Relaxed structures from a DFT study of Nb at the Σ3 (112)[1-10] symmetric tilt grain boundary in fcc Cu

They can include metastable forms and reference structures, such as a clean host or a free molecule. Learned potentials proposed many of the starting structures, and made any amorphous part.

A periodic cell (Cu231Nb), relaxed in r2SCAN with the first 20 atoms held:
232
Lattice="5.0567 6.1932 0 -5.0567 6.1932 0 0 0 42.5377" pbc="T T T"
Cu 0 0.061 0.922
Cu -1.264 4.151 0.874
Cu 1.264 4.15 0.874
Cu -2.528 6.254 0.922
Cu 0 6.254 0.922
Cu 2.528 6.254 0.922
Cu -1.264 10.344 0.874
Cu 1.264 10.344 0.874
Cu -2.529 3.63 40.982
Cu 0 3.63 40.982
Cu 2.529 3.63 40.982
Cu 0 9.823 40.982
Cu -3.793 5.758 41.424
Cu -1.264 5.758 41.424
Cu 1.264 5.758 41.424
Cu 3.793 5.758 41.424
Cu -1.264 1.926 42.401
Cu 1.264 1.926 42.401
Cu -1.264 8.119 42.401
Cu 1.264 8.119 42.401
Cu 0.002 2.328 2.021
Cu -2.527 8.522 2.022
Cu 0.001 8.521 2.022
Cu 2.529 8.522 2.021
Cu -3.791 6.581 2.954
Cu -1.263 6.58 2.954
Cu 1.266 6.58 2.954
Cu 3.794 6.58 2.954
Cu -2.526 4.495 3.23
Cu 0.003 4.495 3.23
Cu 2.531 4.495 3.231
Cu 0.002 10.689 3.23
Cu -1.262 2.534 4.202
Cu 1.266 2.535 4.203
Cu -1.262 8.727 4.204
Cu 1.266 8.728 4.203
Cu 0.001 0.486 5.023
Cu -2.528 6.679 5.023
Cu 0.002 6.679 5.023
Cu 2.53 6.679 5.024
Cu -1.264 4.614 5.543
Cu 1.265 4.615 5.545
Cu -1.264 10.808 5.546
Cu 1.264 10.808 5.545
Cu 0 2.58 6.385
Cu -2.528 8.774 6.387
Cu 0 8.774 6.387
Cu 2.529 8.774 6.385
Cu -3.794 6.703 7.146
Cu -1.265 6.703 7.144
Cu 1.263 6.704 7.147
Cu 3.791 6.703 7.146
Cu -2.531 4.643 7.785
Cu -0.003 4.643 7.785
Cu 2.525 4.644 7.789
Cu -0.002 10.836 7.789
Cu -1.267 2.589 8.568
Cu 1.26 2.59 8.567
Cu -1.267 8.783 8.569
Cu 1.262 8.783 8.568
Cu -0.004 0.523 9.305
Cu -2.532 6.716 9.304
Cu -0.004 6.716 9.304
Cu 2.525 6.716 9.306
Cu -3.797 4.656 9.997
Cu -1.269 4.655 9.99
Cu 1.258 4.656 9.996
Cu 3.787 4.655 9.997
Cu -0.006 2.596 10.752
Cu -2.535 8.789 10.751
Cu -0.004 8.789 10.75
Cu 2.523 8.789 10.752
Cu -3.799 6.728 11.48
Cu -1.27 6.725 11.48
Cu 1.258 6.727 11.48
Cu 3.786 6.727 11.483
Cu -2.532 4.664 12.184
Cu -0.011 4.663 12.184
Cu 2.519 4.664 12.187
Cu -0.006 10.857 12.187
Cu -1.272 2.603 12.943
Cu 1.254 2.604 12.943
Cu -1.272 8.795 12.935
Cu 1.259 8.798 12.943
Cu -0.007 0.542 13.663
Cu -2.537 6.735 13.659
Cu -0.009 6.735 13.659
Cu 2.519 6.735 13.664
Cu -3.79 4.673 14.363
Cu -1.273 4.673 14.375
Cu 1.243 4.672 14.363
Cu 3.783 4.67 14.363
Cu -0.017 2.609 15.146
Cu -2.54 8.801 15.131
Cu -0.008 8.802 15.131
Cu 2.525 8.802 15.145
Cu -3.799 6.748 15.842
Cu -1.275 6.743 15.838
Cu 1.249 6.748 15.842
Cu 3.782 6.744 15.849
Cu 2.497 4.677 16.512
Cu 0.009 10.87 16.513
Cu -2.537 4.677 16.558
Cu -0.014 4.678 16.559
Cu 1.242 2.615 17.346
Cu -1.277 8.798 17.33
Cu 1.262 8.807 17.346
Cu -1.276 2.635 17.389
Cu -0.008 0.58 18.013
Cu -2.544 6.743 18.014
Cu -0.01 6.743 18.014
Cu 2.512 6.774 18.013
Cu 3.78 4.698 18.601
Cu -1.278 4.7 18.741
Cu 1.274 4.673 18.723
Cu 1.228 10.866 18.723
Cu -2.575 8.8 19.581
Cu 0.019 8.8 19.58
Cu -0.017 2.663 19.675
Cu 2.519 8.857 19.675
Cu 3.781 6.743 20.139
Cu -3.817 6.697 20.151
Cu 1.263 6.699 20.151
Cu -1.277 6.758 20.182
Cu 1.189 4.343 21.13
Cu -1.277 4.352 21.124
Nb -1.276 10.485 21.089
Cu 1.314 10.534 21.129
Cu -1.278 2.136 22.123
Cu 1.299 2.143 22.11
Cu 1.202 8.336 22.113
Cu 0.007 0.058 22.231
Cu -2.551 6.187 22.199
Cu -0.004 6.188 22.199
Cu 2.495 6.251 22.231
Cu -1.279 8.228 22.391
Cu -2.532 3.932 23.317
Cu -0.024 3.932 23.317
Cu 2.486 3.944 23.367
Cu 0.014 10.137 23.369
Cu -1.279 5.904 24.24
Cu -3.795 5.893 24.257
Cu 1.239 5.893 24.256
Cu 3.779 5.894 24.251
Cu -0.01 1.788 24.534
Cu 2.511 7.981 24.531
Cu -2.559 7.975 24.616
Cu 0.002 7.975 24.617
Cu -1.278 3.759 25.509
Cu 1.231 3.766 25.54
Cu -1.278 9.951 25.533
Cu 1.27 9.959 25.541
Cu -2.536 5.82 26.331
Cu -0.018 5.819 26.331
Cu 2.515 5.816 26.328
Cu -0.013 12.01 26.328
Cu -1.276 1.687 26.857
Cu 1.245 1.686 26.879
Cu -1.276 7.88 26.891
Cu 1.259 7.879 26.878
Cu -2.53 3.725 27.712
Cu -0.021 3.724 27.712
Cu 2.513 3.723 27.708
Cu -0.008 9.916 27.708
Cu -3.802 5.795 28.459
Cu -1.275 5.793 28.463
Cu 1.252 5.795 28.459
Cu 3.782 5.792 28.457
Cu -0.012 1.659 29.108
Cu -2.538 7.853 29.117
Cu -0.008 7.853 29.117
Cu 2.522 7.853 29.108
Cu -1.273 3.714 29.898
Cu 1.253 3.715 29.885
Cu -1.273 9.906 29.888
Cu 1.257 9.908 29.885
Cu -2.536 5.78 30.625
Cu -0.009 5.78 30.625
Cu 2.52 5.78 30.62
Cu -0.008 11.973 30.62
Cu -1.271 1.646 31.316
Cu 1.256 1.647 31.316
Cu -1.271 7.84 31.322
Cu 1.259 7.84 31.316
Cu -2.537 3.706 32.075
Cu -0.005 3.705 32.075
Cu 2.52 3.706 32.07
Cu -0.006 9.899 32.07
Cu -3.799 5.768 32.798
Cu -1.27 5.767 32.801
Cu 1.259 5.768 32.798
Cu 3.787 5.767 32.797
Cu -0.006 1.636 33.507
Cu -2.535 7.83 33.506
Cu -0.003 7.829 33.506
Cu 2.524 7.83 33.507
Cu -1.269 3.695 34.261
Cu 1.26 3.696 34.263
Cu -1.269 9.889 34.259
Cu 1.259 9.889 34.263
Cu -2.533 5.756 34.978
Cu -0.004 5.756 34.978
Cu 2.524 5.756 34.976
Cu -0.004 11.95 34.976
Cu -1.267 1.627 35.688
Cu 1.261 1.627 35.688
Cu -1.267 7.82 35.685
Cu 1.261 7.821 35.688
Cu -2.531 3.687 36.463
Cu -0.003 3.686 36.463
Cu 2.527 3.687 36.463
Cu -0.004 9.88 36.463
Cu -3.794 5.743 37.151
Cu -1.266 5.743 37.152
Cu 1.263 5.743 37.151
Cu 3.791 5.743 37.15
Cu -0.001 1.619 37.859
Cu -2.529 7.811 37.857
Cu -0.002 7.812 37.857
Cu 2.528 7.812 37.859
Cu -1.265 3.675 38.685
Cu 1.264 3.676 38.684
Cu -1.265 9.869 38.686
Cu 1.263 9.869 38.684
Cu -2.529 5.726 39.309
Cu 0 5.726 39.309
Cu 2.529 5.726 39.309
Cu 0 11.919 39.309
Cu -1.263 1.609 40.016
Cu 1.266 1.609 40.014
Cu -1.263 7.802 40.015
Cu 1.264 7.803 40.014

A periodic cell (Cu231Nb), relaxed in r2SCAN with the first 20 atoms held:
232
Lattice="5.0567 6.1932 0 -5.0567 6.1932 0 0 0 42.5377" pbc="T T T"
Cu 0 0.061 0.922
Cu -1.264 4.151 0.874
Cu 1.264 4.15 0.874
Cu -2.528 6.254 0.922
Cu 0 6.254 0.922
Cu 2.528 6.254 0.922
Cu -1.264 10.344 0.874
Cu 1.264 10.344 0.874
Cu -2.529 3.63 40.982
Cu 0 3.63 40.982
Cu 2.529 3.63 40.982
Cu 0 9.823 40.982
Cu -3.793 5.758 41.424
Cu -1.264 5.758 41.424
Cu 1.264 5.758 41.424
Cu 3.793 5.758 41.424
Cu -1.264 1.926 42.401
Cu 1.264 1.926 42.401
Cu -1.264 8.119 42.401
Cu 1.264 8.119 42.401
Cu 0.001 2.329 2.021
Cu -2.527 8.522 2.022
Cu 0.001 8.522 2.022
Cu 2.53 8.522 2.021
Cu -3.791 6.582 2.955
Cu -1.262 6.582 2.955
Cu 1.266 6.582 2.955
Cu 3.794 6.582 2.956
Cu -2.525 4.497 3.23
Cu 0.003 4.497 3.229
Cu 2.532 4.497 3.23
Cu 0.002 10.69 3.23
Cu -1.262 2.538 4.203
Cu 1.266 2.538 4.203
Cu -1.262 8.731 4.206
Cu 1.267 8.731 4.203
Cu 0.002 0.49 5.025
Cu -2.527 6.683 5.024
Cu 0.001 6.684 5.024
Cu 2.529 6.683 5.025
Cu -1.264 4.619 5.545
Cu 1.265 4.619 5.543
Cu -1.264 10.813 5.547
Cu 1.264 10.812 5.544
Cu -0.001 2.586 6.387
Cu -2.53 8.779 6.388
Cu 0.001 8.779 6.388
Cu 2.529 8.779 6.388
Cu -3.793 6.71 7.148
Cu -1.265 6.709 7.148
Cu 1.263 6.71 7.148
Cu 3.792 6.71 7.148
Cu -2.533 4.649 7.786
Cu -0.001 4.649 7.786
Cu 2.525 4.649 7.789
Cu -0.003 10.843 7.789
Cu -1.267 2.597 8.572
Cu 1.26 2.596 8.571
Cu -1.267 8.789 8.567
Cu 1.262 8.79 8.571
Cu -0.004 0.53 9.308
Cu -2.532 6.723 9.309
Cu -0.004 6.723 9.309
Cu 2.524 6.723 9.308
Cu -3.798 4.663 9.998
Cu -1.269 4.663 9.989
Cu 1.259 4.663 9.998
Cu 3.787 4.662 9.997
Cu -0.006 2.603 10.758
Cu -2.534 8.798 10.754
Cu -0.006 8.798 10.753
Cu 2.523 8.797 10.757
Cu -3.8 6.735 11.486
Cu -1.27 6.736 11.485
Cu 1.259 6.735 11.486
Cu 3.786 6.733 11.483
Cu -2.531 4.673 12.181
Cu -0.013 4.673 12.181
Cu 2.521 4.673 12.19
Cu -0.007 10.867 12.19
Cu 1.254 2.612 12.946
Cu -1.272 8.806 12.942
Cu 1.258 8.806 12.945
Cu -1.272 2.605 12.95
Cu -0.011 0.552 13.673
Cu -2.538 6.745 13.664
Cu -0.008 6.745 13.664
Cu 2.521 6.745 13.673
Cu -3.794 4.684 14.359
Cu -1.274 4.67 14.363
Cu 1.246 4.684 14.359
Cu 3.783 4.682 14.37
Cu -2.539 8.812 15.137
Cu -0.01 8.812 15.136
Cu -0.006 2.62 15.157
Cu 2.513 8.813 15.156
Cu -1.275 6.739 15.834
Cu -3.796 6.76 15.851
Cu 1.246 6.76 15.851
Cu 3.782 6.763 15.858
Cu -2.529 4.684 16.542
Cu -0.021 4.684 16.543
Cu 2.508 4.695 16.534
Cu -0.002 10.888 16.533
Cu -1.277 8.776 17.343
Cu -1.277 2.628 17.374
Cu 1.285 2.638 17.371
Cu 1.22 8.83 17.371
Cu 0.012 0.608 18.019
Cu -2.529 6.753 18.031
Cu -0.023 6.754 18.031
Cu 2.493 6.799 18.019
Cu -3.733 4.655 18.709
Cu -1.274 4.656 18.731
Cu 1.185 4.656 18.712
Nb 3.783 4.674 18.848
Cu 0.002 2.642 19.681
Cu 2.506 8.834 19.68
Cu -2.548 8.743 19.762
Cu -0.001 8.743 19.761
Cu -3.837 6.642 20.158
Cu -1.275 6.648 20.171
Cu 1.287 6.643 20.158
Cu 3.782 6.819 20.22
Cu -1.275 4.265 21.135
Cu 1.287 4.273 21.125
Cu 1.218 10.465 21.124
Cu -1.276 10.421 21.301
Cu 1.25 2.054 22.193
Cu -2.554 6.129 22.173
Cu 0.001 6.128 22.173
Cu 2.522 6.147 22.199
Cu 1.251 8.246 22.194
Cu -0.017 12.341 22.199
Cu -1.279 2.078 22.258
Cu -1.278 8.207 22.266
Cu -2.55 3.916 23.315
Cu -0.005 3.917 23.315
Cu 2.495 3.894 23.371
Cu 0.006 10.087 23.371
Cu -3.805 5.877 24.233
Cu -1.278 5.882 24.216
Cu 1.25 5.876 24.233
Cu 3.779 5.872 24.242
Cu -0.014 1.766 24.568
Cu -2.544 7.95 24.596
Cu -0.012 7.95 24.596
Cu 2.514 7.958 24.568
Cu 1.24 3.744 25.528
Cu -1.278 3.751 25.501
Cu -1.279 9.938 25.529
Cu 1.261 9.937 25.528
Cu -2.539 5.809 26.311
Cu -0.016 5.809 26.311
Cu 2.513 5.806 26.319
Cu -0.01 11.999 26.319
Cu -1.276 1.678 26.869
Cu 1.25 1.674 26.879
Cu -1.276 7.87 26.889
Cu 1.254 7.868 26.879
Cu -2.534 3.718 27.701
Cu -0.018 3.719 27.701
Cu 2.514 3.718 27.703
Cu -0.01 9.911 27.703
Cu -3.801 5.787 28.452
Cu -1.275 5.79 28.45
Cu 1.252 5.787 28.453
Cu 3.782 5.789 28.451
Cu -0.01 1.655 29.109
Cu -2.54 7.848 29.113
Cu -0.007 7.848 29.113
Cu 2.52 7.848 29.109
Cu -1.274 3.71 29.886
Cu 1.254 3.709 29.882
Cu -1.273 9.903 29.882
Cu 1.256 9.903 29.883
Cu -2.536 5.775 30.617
Cu -0.008 5.775 30.617
Cu 2.52 5.775 30.617
Cu -0.008 11.969 30.617
Cu -1.271 1.643 31.314
Cu 1.256 1.642 31.315
Cu -1.271 7.836 31.312
Cu 1.258 7.835 31.315
Cu -2.536 3.701 32.069
Cu -0.006 3.701 32.068
Cu 2.521 3.701 32.066
Cu -0.007 9.895 32.066
Cu -3.798 5.763 32.794
Cu -1.27 5.763 32.795
Cu 1.258 5.763 32.795
Cu 3.786 5.764 32.794
Cu -0.005 1.633 33.504
Cu -2.533 7.826 33.503
Cu -0.006 7.826 33.503
Cu 2.523 7.826 33.504
Cu -1.269 3.693 34.258
Cu 1.26 3.692 34.259
Cu -1.269 9.886 34.257
Cu 1.259 9.886 34.259
Cu -2.532 5.754 34.975
Cu -0.004 5.754 34.974
Cu 2.524 5.754 34.974
Cu -0.004 11.947 34.974
Cu -1.267 1.625 35.686
Cu 1.262 1.625 35.685
Cu -1.267 7.819 35.685
Cu 1.261 7.818 35.685
Cu -2.531 3.685 36.46
Cu -0.003 3.685 36.46
Cu 2.526 3.685 36.46
Cu -0.003 9.878 36.46
Cu -3.795 5.741 37.149
Cu -1.266 5.741 37.15
Cu 1.263 5.741 37.149
Cu 3.791 5.741 37.148
Cu -0.001 1.617 37.856
Cu -2.529 7.811 37.856
Cu -0.001 7.811 37.856
Cu 2.527 7.811 37.857
Cu -1.265 3.674 38.684
Cu 1.264 3.674 38.684
Cu -1.265 9.867 38.684
Cu 1.264 9.868 38.684
Cu -2.529 5.725 39.309
Cu 0 5.725 39.308
Cu 2.529 5.725 39.308
Cu 0 11.918 39.308
Cu -1.263 1.609 40.014
Cu 1.265 1.609 40.014
Cu -1.263 7.802 40.014
Cu 1.265 7.802 40.014

A periodic cell (Cu231Nb), relaxed in r2SCAN with the first 20 atoms held:
232
Lattice="5.0567 6.1932 0 -5.0567 6.1932 0 0 0 42.5377" pbc="T T T"
Cu 0 0.061 0.922
Cu -1.264 4.151 0.874
Cu 1.264 4.15 0.874
Cu -2.528 6.254 0.922
Cu 0 6.254 0.922
Cu 2.528 6.254 0.922
Cu -1.264 10.344 0.874
Cu 1.264 10.344 0.874
Cu -2.529 3.63 40.982
Cu 0 3.63 40.982
Cu 2.529 3.63 40.982
Cu 0 9.823 40.982
Cu -3.793 5.758 41.424
Cu -1.264 5.758 41.424
Cu 1.264 5.758 41.424
Cu 3.793 5.758 41.424
Cu -1.264 1.926 42.401
Cu 1.264 1.926 42.401
Cu -1.264 8.119 42.401
Cu 1.264 8.119 42.401
Cu 0.001 2.334 2.021
Cu -2.527 8.527 2.02
Cu 0.001 8.527 2.02
Cu 2.53 8.527 2.019
Cu -3.79 6.595 2.958
Cu -1.263 6.595 2.958
Cu 1.266 6.596 2.958
Cu 3.793 6.595 2.958
Cu -2.526 4.512 3.221
Cu 0.003 4.512 3.217
Cu 2.531 4.511 3.218
Cu 0.002 10.705 3.217
Cu -1.263 2.562 4.199
Cu 1.266 2.562 4.2
Cu -1.262 8.756 4.2
Cu 1.267 8.755 4.199
Cu 0.002 0.525 5.024
Cu -2.527 6.718 5.028
Cu 0 6.718 5.025
Cu 2.53 6.718 5.027
Cu -3.793 4.654 5.532
Cu -1.263 4.654 5.533
Cu 1.265 4.654 5.534
Cu 3.792 4.655 5.534
Cu 0 2.628 6.383
Cu -2.528 8.822 6.384
Cu 0 8.822 6.383
Cu 2.529 8.821 6.383
Cu -3.794 6.756 7.148
Cu -1.265 6.756 7.148
Cu 1.26 6.755 7.143
Cu 3.794 6.755 7.143
Cu -2.531 4.697 7.775
Cu -0.003 4.697 7.78
Cu 2.525 4.698 7.782
Cu -0.003 10.89 7.781
Cu -1.267 2.649 8.565
Cu 1.262 2.65 8.566
Cu -1.267 8.843 8.567
Cu 1.261 8.842 8.565
Cu -0.004 0.586 9.305
Cu -2.532 6.777 9.303
Cu -0.004 6.779 9.305
Cu 2.525 6.778 9.291
Cu -3.798 4.721 9.989
Cu -1.27 4.721 9.988
Cu 1.259 4.721 9.993
Cu 3.787 4.72 9.993
Cu 2.523 8.861 10.747
Cu -0.004 2.666 10.752
Cu -2.534 8.857 10.753
Cu -0.007 8.86 10.752
Cu -3.8 6.8 11.478
Cu -1.27 6.8 11.478
Cu 1.266 6.798 11.467
Cu 3.777 6.798 11.466
Cu -2.536 4.741 12.179
Cu -0.005 4.739 12.184
Cu 2.521 4.733 12.191
Cu -0.011 10.932 12.185
Cu -1.273 2.683 12.934
Cu 1.258 8.877 12.934
Cu 1.258 2.684 12.953
Cu -1.273 8.877 12.953
Cu -0.027 0.626 13.634
Cu -2.537 6.816 13.65
Cu 0.01 6.819 13.635
Cu 2.52 6.803 13.654
Cu -3.804 4.754 14.362
Cu -1.272 4.753 14.361
Cu 1.251 4.757 14.387
Cu 3.785 4.757 14.387
Cu -0.025 2.708 15.144
Cu 0.004 8.901 15.143
Cu 2.518 8.865 15.117
Cu -2.539 8.898 15.163
Cu -3.832 6.843 15.789
Cu -1.246 6.843 15.788
Cu 1.263 6.831 15.847
Cu 3.772 6.831 15.848
Cu -2.54 4.71 16.528
Cu -0.032 4.792 16.564
Cu 2.517 4.767 16.573
Cu 0.01 10.986 16.564
Cu -1.293 2.681 17.374
Cu 1.203 2.745 17.359
Cu -1.225 8.939 17.359
Cu 1.271 8.874 17.372
Cu -0.065 0.637 18.049
Nb -2.539 6.832 18.035
Cu 0.043 6.831 18.047
Cu 2.518 6.82 18.045
Cu -1.242 4.683 18.762
Cu 1.266 4.729 18.76
Cu 3.767 4.73 18.761
Cu 1.22 10.875 18.761
Cu 0.006 2.669 19.721
Cu -0.026 8.861 19.721
Cu 2.518 8.882 19.712
Cu -2.538 8.903 19.759
Cu -3.839 6.725 20.237
Cu -1.237 6.724 20.236
Cu 1.27 6.744 20.194
Cu 3.767 6.745 20.195
Cu -1.271 4.385 21.154
Cu 1.25 4.402 21.163
Cu -1.27 10.596 21.164
Cu 1.251 10.579 21.153
Cu -1.274 2.161 22.125
Cu 1.255 2.161 22.147
Cu -1.277 8.354 22.148
Cu 1.251 8.354 22.123
Cu -0.027 0.059 22.279
Cu -2.539 6.241 22.251
Cu 2.517 6.248 22.256
Cu 0.007 6.251 22.279
Cu -2.541 3.956 23.314
Cu -0.015 3.959 23.316
Cu 2.517 3.958 23.321
Cu -0.009 10.152 23.316
Cu -3.804 5.877 24.282
Cu -1.277 5.877 24.282
Cu 1.261 5.876 24.298
Cu 3.771 5.876 24.298
Cu -0.014 1.776 24.5
Cu -2.542 7.967 24.502
Cu -0.012 7.969 24.5
Cu 2.515 7.973 24.491
Cu -1.278 3.715 25.502
Cu 1.249 3.715 25.504
Cu -1.276 9.908 25.505
Cu 1.251 9.909 25.503
Cu -2.541 5.753 26.344
Cu -0.014 5.754 26.345
Cu -0.011 11.948 26.345
Cu 2.516 5.752 26.362
Cu -1.276 1.629 26.83
Cu 1.252 1.628 26.833
Cu -1.276 7.822 26.833
Cu 1.253 7.822 26.83
Cu -2.54 3.656 27.689
Cu -0.013 3.658 27.692
Cu 2.517 3.656 27.69
Cu -0.01 9.851 27.691
Cu -3.802 5.731 28.46
Cu -1.276 5.732 28.46
Cu 1.25 5.731 28.464
Cu 3.786 5.731 28.463
Cu -0.009 1.601 29.087
Cu -2.538 7.794 29.09
Cu -0.008 7.794 29.087
Cu 2.52 7.793 29.088
Cu -1.274 3.655 29.876
Cu 1.256 3.655 29.875
Cu -1.273 9.848 29.875
Cu 1.256 9.848 29.876
Cu -2.536 5.727 30.617
Cu -0.01 5.726 30.618
Cu 2.52 5.726 30.615
Cu -0.006 11.919 30.618
Cu -1.271 1.596 31.302
Cu 1.257 1.596 31.302
Cu -1.27 7.789 31.302
Cu 1.258 7.789 31.302
Cu -2.535 3.657 32.063
Cu -0.007 3.658 32.061
Cu 2.522 3.658 32.062
Cu -0.007 9.851 32.061
Cu -3.797 5.723 32.793
Cu -1.271 5.724 32.792
Cu 1.259 5.724 32.79
Cu 3.786 5.723 32.79
Cu -0.005 1.596 33.497
Cu -2.533 7.789 33.495
Cu -0.005 7.789 33.497
Cu 2.524 7.789 33.497
Cu -1.268 3.659 34.254
Cu 1.26 3.659 34.253
Cu -1.269 9.852 34.253
Cu 1.259 9.852 34.254
Cu -2.532 5.723 34.972
Cu -0.003 5.724 34.971
Cu 2.525 5.723 34.97
Cu -0.004 11.917 34.97
Cu -1.267 1.598 35.681
Cu 1.262 1.598 35.681
Cu -1.267 7.791 35.681
Cu 1.261 7.791 35.681
Cu -2.531 3.661 36.456
Cu -0.002 3.662 36.457
Cu 2.526 3.662 36.457
Cu -0.003 9.854 36.457
Cu -3.795 5.721 37.148
Cu -1.266 5.721 37.148
Cu 1.263 5.721 37.147
Cu 3.791 5.721 37.147
Cu 0 1.6 37.855
Cu -2.529 7.794 37.855
Cu -0.001 7.793 37.855
Cu 2.528 7.794 37.855
Cu -1.265 3.662 38.681
Cu 1.264 3.662 38.681
Cu -1.265 9.856 38.681
Cu 1.264 9.855 38.681
Cu -2.528 5.716 39.308
Cu 0 5.715 39.308
Cu 2.528 5.715 39.308
Cu 0 11.908 39.308
Cu -1.263 1.603 40.014
Cu 1.266 1.603 40.014
Cu -1.263 7.796 40.014
Cu 1.266 7.796 40.014
